Calculated properties

At the DFT-PBEsol level, monoclinic ordered Mg₀.₈₇₅Zn₀.₁₂₅O (space group P2/m) (+1.2% shear strain between [100] and [010]) shows an average electron effective mass of 0.34 mₑ.

At the DFT-PBEsol level, tetragonal NbAsO₅ (space group P4/nmm) (on the lattice of NbPO5) (remark: without LO-TO splitting) shows a highest phonon wavenumber at q = 0 (without LO–TO splitting) of 1074 cm^-1.

According to PET-MAD-S 1.6 (machine-learned potential), Au4Pb2P3Sb (space group Cm) (-1% uniaxial strain along [100]) has a V/N of 23 Å3/atom.

At the DFT-PBEsol level, a nanosheet of ordered ZrS₁.₂₅Se₀.₇₅ (+3.2% biaxial strain in its plane) (remark: doubtful) shows an average electron effective mass of 0.53 mₑ.

At the DFT-PBE level, tetragonal SrNi₂GaSi (space group I4mm) (on the lattice of BaNi2GaSi) shows a calculated band-gap energy of 0.0 eV.

According to DFT-HSE06, a nanosheet of CoNbS₄ (+1.5% uniaxial strain along a shortest lattice vector) (remark: doubtful: the step to a band edge, which was taken from another method's bands, may not hold here) has a calculated minimum direct energy gap of 1.198 eV.

According to rVV10+U, rhombohedral LaBiFe₂O₆ (space group R3) (no spin) (remark: doubtful: it includes the strain energy of another functional's geometry) has a total energy with respect to the ferromagnetically initialised solution of 1940 meV per Fe atom.

According to rev-vdW-DF2, trigonal ordered MoS₀.₅SeTe₀.₅ (space group P3m1) has a calculated band-gap energy of 0.4 eV.

According to PBE+U, V8Cr2O15F5 (space group Amm2) has a heat of formation of -2.6 eV/atom.

According to DFT-PBE, cubic Fe₇W (space group Im3̄m) (remark: doubtful: it includes the strain energy of another functional's geometry) has a heat of formation of 0.0 eV/atom.

According to SCAN, monoclinic ordered Hf₀.₅Zr₀.₅SiO₄ (space group Pm) (on the lattice of HfZrTi2O8) (remark: doubtful) has a hole conductivity effective mass (directional harmonic mean) of 4.634 mₑ.

At the SevenNet-0 (machine-learned potential) level, tetragonal La₂TiScO₆ (space group P4/mmm) shows a bulk modulus K of 155 GPa.

According to DFT-PBE, trigonal ordered Ge₀.₆₂₅Si₀.₃₇₅ (space group P3m1) (at 2 GPa) has a lowest zone-center optical phonon frequency (negative if imaginary) of 50.67 cm^-1.

At the DFT-PBE level, tetragonal Sr₃Ru₂O₇ (space group I4/mmm) shows an electronic density of states near the Fermi level (within about 0.4 eV) of 0.397 states/eV per atom, a spin polarisation near the Fermi level of -27.05 % and a largest single-site spin moment (m_max) of 1.362 μB.

At the PET-MAD-S 1.6 (machine-learned potential) level, cubic Cs₄ZnCl₆ (space group Im3̄m) (remark: without LO-TO splitting) shows a highest phonon wavenumber at q = 0 (without LO–TO splitting) of 212 cm^-1.

At the DFT-PBE level, orthorhombic CaCoSb (space group Pmc2₁) shows a largest single-site spin moment (m_max) of 0.700 μB.